Task: estimate the r2SCAN on r2SCAN+rVV10 geometries result for a surface Hf atom (bonded to 6 O, and to Cl of the adsorbate; 2.0 Å below the adsorbate-free surface's top heavy atom) beside intact adsorbed SiMe3Cl on hydroxylated monoclinic HfO2(-111), with 2.3 terminal OH, 2.3 bridging OH and 2.3 H2O per nm² (coverage 0.76 per nm²).
Answer: ground-state QTAIM charge of Hf 2.65 e and net Bader charge of the core-ionized hafnium atom, core-hole charge included 2.79 e